Computed values

Formula, Symmetry, Case, experiment, Functional, Result
calcite-type sodium nitrate, -, +0.75% (112̄0) biaxial strain, "unstrained NaNO3 (R-3c): density = 2.2 g/cm³ (specific gravity relative to water); unstrained NaNO3 (nitratite, R-3c): a = 5.07, c = 16.829 Å", DFT-PBE, lattice parameter along the a axis 5.186 Å; lattice parameter c 17.17 Å; D_calc 2.131 g/cm3; avg. NN distance r_NN 1.503 Å; shortest center-to-vertex distance in the N coordination polyhedron 1.268 Å; longest center-to-vertex distance in the N coordination polyhedron 1.268 Å
CaNiIn4, Cmcm, -, -, DFT-PBE, largest single-site spin moment (m_max) 0.000 μB
Si₃Ge₂Sn, P3m1, +2.4% (101̄0) biaxial strain, -, DFT-PBE, density of states within about 0.2 eV of the Fermi energy 0.100 states/eV per atom; strain energy per atom 11.31 meV per atom; ⟨σ_∥⟩ (tension positive) 2.986 GPa
Ti₆Co₃Al₇, Pmm2, shear strain of +3.6% between the [100] and [010] directions, -, DFT-PBE, avg. NN distance r_NN 2.642 Å; shortest center-to-vertex distance in the Co coordination polyhedron 2.539 Å; longest center-to-vertex distance in the Co coordination polyhedron 2.806 Å